Simulation summary

Rh(MeCp)(chd) adsorbed on Rh(211), chd: 1,3-cyclohexadiene; optB88-vdW//rev-vdW-DF2 (remark: the same calculation in rev-vdW-DF2 missed its lab check); adsorption energy (negative if bound) -3.07 eV; formation energy (against Rh(s), CH4(g) and H2(g)) 10.02 eV
COOH(ads) → CO₂(ads) + H(ads) on Mo(110) at an O precoverage of 10.7 nm⁻², supercell area of 1.12 nm²; harmonic transition-state theory on optB88-vdW//rev-vdW-DF2 (remark: the same calculation in rev-vdW-DF2 missed its lab check on clean surfaces' barriers; the layer has a lower arrangement that the search missed; the barrier may be far too high, as the path may not begin at the reactant's lowest pose; the layer rearranges into a higher form than its reference, and a lower one may exist); log10 of the forward rate constant in s⁻¹ (200 °C) -4.2; log10 of the forward rate constant in s⁻¹ (300 °C) -1.2; log10 of the forward rate constant in s⁻¹ (400 °C) 0.9
unsupported 5-cation-layer HfO₂ (111) slab cleaved from the monoclinic P21/c phase, HCl adsorbed on both faces, 1 per 49 Å² on each; r2SCAN+rVV10 (remark: not checked against measurements); effective coordination number in cation layer 1 (counted from the surface, mean of both faces) 5.9; effective coordination number in cation layer 2 (counted from the surface, mean of both faces) 6.6; effective coordination number in cation layer 3 (counted from the surface, mean of both faces) 6.8
amorphous InGaZnO_x (In/Ga/Zn molar ratio 5/1/3), O atom (bonded to 2 In and 2 Zn; 3.44 Å from the defect) at an O vacancy (charge 0; the missing O was bonded to 3 In and 1 Zn; nearest metals Zn at 1.6 Å, In at 2.0 Å, In at 2.2 Å, In at 2.4 Å and In at 3.6 Å); r2SCAN meta-GGA (remark: such values missed their lab check; a learned potential made the glass; it may ionize in a larger cell); quadrupole coupling C_Q of ¹⁷O 3.09 MHz; field-gradient asymmetry η 0.62
zinc-blende SiGe (F-43m), Ni migration by the interstitial mechanism, an ordered alloy, path: the lowest for long-range travel, charge 0; GGA-PBEsol (remark: not checked against measurements); lowest principal value of the saddle's elastic dipole less the ground state's orientation average (positive if it expands the crystal) -3.2 eV; middle principal value of the saddle's elastic dipole less the ground state's orientation average (positive if it expands the crystal) -3.2 eV; highest principal value of the saddle's elastic dipole less the ground state's orientation average (positive if it expands the crystal) 1.3 eV
amorphous In-Zn mixed oxide with a molar In-to-Zn ratio of 2:1, In atom (bonded to 4 O and 1 H; to 6 O without the defect; 2.02 Å from the defect) at an O vacancy holding one H (charge -1; as H on metal; the missing O was bonded to 3 In; nearest metals In at 2.0 Å, In at 2.0 Å, In at 2.2 Å, In at 3.3 Å and In at 3.8 Å); HSE06 on r2SCAN geometries (remark: such values missed their lab check, which had only other elements; a learned potential made the glass; the structure isn't a minimum in HSE06; it may ionize in a larger cell; metals trap two of the electrons, and in HSE06 such forms are almost never as stable as charge +1; includes a lasting rearrangement of the glass); quadrupole coupling C_Q of ¹¹⁵In -168 MHz
Mo3Al (Pm-3n), randomly placed Mo atoms on Al sites, 6.2 per 100 lattice sites, or 25% of the Al sites; LDA on PBEsol geometries; density of states at the Fermi level 0.55 states/(eV atom)
adsorbed CF₄ on alpha-quartz SiO₂(0001), 9.7 geminal SiOH/nm², coverage 0.70 × 10¹⁴ cm⁻², molecular state; HSE06-D3//r2SCAN+rVV10 (remark: the same calculation in r2SCAN+rVV10 missed its lab check); adsorption energy (negative if bound) -0.14 eV
vitreous Si₂N₂O, reaction Si-O + HBr → Si-Br + H-O of one molecule with one Si-O bond, site selected for a low-energy activated complex, Si–O distance 1.62 Å, first shell of 2 O and 2 N for the attacked Si and 2 Si for the leaving O, Si–O–Si = 120°; r2SCAN on r2SCAN+rVV10 geometries (remark: barely checked against measurements; a learned potential made the glass; probably about 0.2 eV too low, to judge by coupled cluster on molecules; the attacked bond doesn't fully break; a higher saddle may lie on the way); transition-state energy (relative to the free gas and the empty glass) 1.26 eV; activation barrier (from the molecule's lowest state beside the bond) 0.40 eV
the reaction CHCHCHCHCH* → CHCHCHCHC* + H* on W(110); optB88-vdW//rev-vdW-DF2 (remark: the same calculation in rev-vdW-DF2 missed its lab check); activation barrier from the adsorbed reactant 0.35 eV
amorphous In-Zn mixed oxide with a molar In-to-Zn ratio of 1:3, O atom (bonded to 2 In and 2 Zn at 2.02 to 2.30 Å), pristine, quenched model 4; HSE06 on r2SCAN geometries (remark: such values missed their lab check; a learned potential made the glass); quadrupole coupling C_Q of ¹⁷O 2.29 MHz
wurtzite AlN with Si on 8.33% of the cation sites and C on 8.33% of the anion sites, stress-free, one quasi-random Al44Si4C4N44 cell; DFT-LDA (remark: the same calculation in r2SCAN+rVV10 missed its lab check); optical permittivity perpendicular to c 4.66; optical permittivity along c 4.90
Gd in place of Hf paired with a vacancy of O at the 180° domain wall on (010) in polar orthorhombic (Pca21) Hf0.5Zr0.5O2, with the tetragonal pattern reversed and the polar layers in register, which is locally Pbca, cations ordered in planes that alternate along c, charge +1, defect at (0, 0, 0) and (0.25, -0.25, -0.25) of the non-polar parent's cell, 3-fold O site, one defect per 53 Å² of wall; r2SCAN on r2SCAN+rVV10 geometries (remark: not checked against measurements; the defect partly reverses its neighbours; the defect changes its form as the wall passes; the defect's form is only metastable; uncorrected for its images' field, which can attract the wall); size of its energy difference between the two domains 0.235 eV
Si-terminated TaSi₂(101̄2) surface with one Si atom at 0.4 Å depth replaced by Ga; r2SCAN+rVV10 on rescaled rev-vdW-DF2 geometries (remark: the same calculation in rev-vdW-DF2 missed its lab check on pure metals); substitution energy (Ga taken from gaseous GaH3 minus 3/2 H2, Si returned to solid Si) -1.39 eV; segregation energy (from the like site 4.2 Å deep, negative if this site is favored) -0.32 eV
OH-terminated amorphous TiO₂ (4.1 OH nm⁻²), reaction O-H* + Hf(NMe2)4 → O-Hf(NMe2)3* + HNMe2 (Hf(NMe2)4 = tetrakis(dimethylamido)hafnium) at a full inhibitor layer of trimethoxy(propyl)silane (bound by Si(nPr)(OMe)3 + H* → SiC5H13O2* + CH4O; 2.0 per nm²), surface cell area 1.46 nm²; rev-vdW-DF2//r2SCAN+rVV10 (remark: not checked against measurements; one patch of a glass that a learned potential made; other bonds change too); reaction energy (from the separated reactants to the adsorbed products) -1.48 eV; reaction energy (from the separated reactants to the separated products) -0.76 eV
V_O in a-In-Ga-Zn-O (In:Ga:Zn = 2:1:1), sample #1, 171 atoms; DD-PBE0 + transition-state theory with r2SCAN prefactors (remark: a learned potential made the glass; not checked against measurements; corrected for the glass's own relaxation); log10 of the defect's diffusivity in cm²/s (charge +2, at 100 °C) -20.5; log10 of the defect's diffusivity in cm²/s (charge +2, at 200 °C) -16.3; log10 of the defect's diffusivity in cm²/s (charge +2, at 300 °C) -13.5; log10 of the defect's diffusivity in cm²/s (charge +2, at 400 °C) -11.5